First-principles data

The band of the O-H stretch of hydrogen-bonded OH bonded to Si (the lower in wavenumber of 2 such; one mode per cell) at the reacting site after the step O-Hf(C5H5)(NMe2)2* → O-HfH(C5H5)(NMe2)* + MeN=CH2 (earlier: HfCp(NMe2)3 binds at O-H and loses NMe2 as HNMe2) on alpha-cristobalite SiO2 (101) surface carrying 4.9 × 10¹⁴ single silanols/cm² (1.6 nm² surface cell) was studied in r²SCAN+rVV10 (remark: such values missed their lab check in r2SCAN+rVV10; the product may have lower forms), where its harmonic frequency equals 3459 cm-1 and its ν̃_harm with H replaced by ²H equals 2524 cm-1.